With r²SCAN, we obtain for tetragonal AgLiO (space group #139) a volumetric mass density of 5.49 g/cm3, an energy relative to competing phases of -6 meV/atom and an E_coh of 3.55 eV per atom.
With r²SCAN, we obtain for orthorhombic SnNi2Lu6 (space group #71) a volumetric mass density of 10.10 g/cm3, an energy relative to competing phases of 21 meV/atom, an E_coh of 4.68 eV per atom and a DOS at E_F of 0.67 per eV per atom.
Calculations on cubic Pt2Sr (space group #227) with r²SCAN yield a volumetric mass density of 13.27 g/cm3, an energy relative to competing phases of -74 meV/atom, an E_coh of 5.33 eV per atom and a DOS at E_F of 0.67 per eV per atom. Measurements on it find a density of 13.65 g/cm³ (Cu2Mg type (C15)).
With r2SCAN+rVV10, we obtain for cubic CsSrCl3 (space group Pm-3m) a volumetric mass density of 3.05 g/cm3, an energy relative to competing phases of 36 meV/atom and an E_coh of 4.01 eV per atom.
With GGA-PBEsol, we obtain for antiperovskite GaCr3N a volumetric mass density of 7.40 g/cm3, an energy relative to competing phases of 14 meV/atom and a DOS at E_F of 1.02 per eV per atom.
With r²SCAN, we obtain for monoclinic AgBr2Cl (space group #11) a volumetric mass density of 4.47 g/cm3 and an E_coh of 2.01 eV per atom.
Calculations on Mo2N (space group I41/amd) with r²SCAN yield a volumetric mass density of 9.53 g/cm3, an energy relative to competing phases of 44 meV/atom, an E_coh of 5.67 eV per atom and a DOS at E_F of 0.68 per eV per atom. As measured, Mo2N (I41/amd) has a density of 9.3 g/cm³ (β, tetragonal).
Calculations on V4SiC2 (space group Cmcm) with r²SCAN yield a volumetric mass density of 5.59 g/cm3, an energy relative to competing phases of 54 meV/atom, an E_coh of 6.12 eV per atom and a DOS at E_F of 0.53 per eV per atom.
Calculations on orthorhombic ZnCd2Se3 (space group #36) with r²SCAN yield a volumetric mass density of 5.48 g/cm3, an energy relative to competing phases of 4 meV/atom and an E_coh of 2.66 eV per atom.
With r²SCAN, we obtain for Mg2Ge3O8 (space group C2/m) a volumetric mass density of 4.88 g/cm3, an energy relative to competing phases of 37 meV/atom and an E_coh of 5.10 eV per atom.
Calculations on tetragonal Pd2Mg4Ca (space group #136) with r²SCAN yield a volumetric mass density of 3.95 g/cm3, an energy relative to competing phases of 29 meV/atom, an E_coh of 2.92 eV per atom and a DOS at E_F of 0.43 per eV per atom.
With r²SCAN, we obtain for tetragonal Ta5Sr3O15 (space group #127) a volumetric mass density of 7.63 g/cm3, an energy relative to competing phases of 32 meV/atom, an E_coh of 7.06 eV per atom and a DOS at E_F of 0.11 per eV per atom.